Within LAK on r2SCAN geometries, an O atom (bonded to 2 In and 2 Zn; 3.24 Å from the defect) at interstitial H (charge -1; as H on metal; nearest metals Zn at 1.7 Å, Ga at 1.9 Å, In at 3.0 Å, In at 3.3 Å and Zn at 3.4 Å) in amorphous InGaZnO4 (remark: such values missed their lab check; a learned potential made the glass; usually not the lowest form at this charge) is found to have a quadrupole coupling C_Q of ¹⁷O of -2.22 MHz.